Simulation summary

Calculations on C10H6Cl2N2S2 (space group P-1) with HSE06+D3(BJ) yield a calculated band gap of 3.25 eV. With DFT (LDA), we obtain for CClN (space group Imm2, no. 44) a mean electron mass of 1.03 m_e. With DFT-r2SCAN, we obtain for TaWNiAl5 (space group Pmm2) an elastic Debye temperature of 476.1 K. With DFT-r2SCAN, we obtain for ordered Ba0.5Ca0.5InBi2 (space group Imma, no. 74) a density of 7.731 g/cm³, a mean distance to the nearest neighbour of 3.198 Å, a lattice constant a of 7.066 Å, a lattice constant b of 7.178 Å, a lattice constant c of 21.05 Å and a mean distance from the In site to its 8 nearest neighbours of 3.338 Å. Calculations on Pb3FeMn2 (space group Cmmm, no. 65) with DFT-r2SCAN (remark: doubtful) yield a bulk modulus of 55 GPa. With PET-OMat-S (machine-learned potential), we obtain for ordered TiCoSi0.5Ge0.5 (space group Pmc21, no. 26) (67% unlike-species pairs, Pmc21 ordering) a volume of 13.5 Å³/atom. With WC, we obtain for Li2Cu2Pd (space group R-3m, no. 166) (in the PdCu2Zn2 lattice) a density of states within about 0.2 eV of the Fermi level of 0.264 states/eV per atom. With DFT-r2SCAN, we obtain for ordered In0.25Sc0.75N (space group Imm2, no. 44) a density of 4.597 g/cm³, a mean distance to the nearest neighbour of 2.149 Å, a lattice constant a of 3.729 Å, a lattice constant b of 9.151 Å, a lattice constant c of 6.472 Å and a mean distance from the In site to its 3 nearest neighbours of 2.177 Å.